Fe5Pb (P4/mmm), spins ferromagnetic by PBEsol+SOC -> total magnetic moment per atom 2.1 μ_B/atom
ordered Hf0.75Ti0.25O2 (R-3m), at 4 GPa by MACE-MPA-0+D3(BJ) (machine-learned potential) -> cell volume per atom 10 Å³ per atom
Al2AuCuS4 (I-4), at 2 GPa by PBEsol -> hole eff. mass (directional harmonic avg.) 0.734 mₑ
KNb3O9Rb2 (P3m1) by r2SCAN -> cell volume per atom 13 Å³ per atom
La3Ni2Pd (P4/mmm) by PBEsol+DMFT -> largest screened d-shell local moment in the paramagnetic phase 0.079 Bohr magnetons, highest instantaneous on-site magnetic moment of the d electrons 1.022 Bohr magnetons, mass enhancement factor 1.153
RuFe3Ga4 (P4/mmm) by HSE06 (remark: doubtful: it relaxed to a cell whose proportions differ from the given one's by over 8%) -> heat of formation -0.1 eV per atom
Ag2TaPO6 (C2/m) by HSE06 -> cell volume per atom 14 Å³ per atom
HgCu7 (Fm-3m) by r2SCAN -> cell volume per atom 13 Å³ per atom